First-principles data

TlLuF₆ (P6̄) was studied in r²SCAN, where its electronic permittivity by r2SCAN equals 2.81.
Within r²SCAN, KAsO₂ (Pbcm) is found to have an electronic permittivity by r2SCAN of 3.00.
Ga4SeS5 (Pmm2) was studied in r²SCAN, where its electronic permittivity by r2SCAN equals 5.81.
Ba₂NCl (R3̄m) was studied in r²SCAN, where its electronic permittivity by r2SCAN equals 4.73.